We ran DFT-PBEsol on cubic barium metatitanate (-1.6% biaxial strain in the (001) plane) and found that its calculated band gap E_g is 1.76 eV. Experimentally, unstrained BaTiO3 (Pm-3m) has a band gap of 3.41 eV (thermal gap from high-temperature equilibrium conductivity (above 600 C), conductivity minimum vs PO2).

We ran DFT-PBE on a sheet of CdTiCl6 and found that its electron affinity χ is 5.90 eV.

We ran DFT-PBEsol on elpasolite cesium lithium lanthanum chloride (space group Fm-3m, no. 225) and found that its cell volume per atom is 29.6 A^3/atom.

We ran SevenNet-0 (machine-learned potential) on monoclinic Sr2ZrRuO6 (space group C2/m, no. 12) and found that its lowest Γ-point phonon frequency excluding acoustic modes (imaginary reported as negative) is 55.59 cm^-1.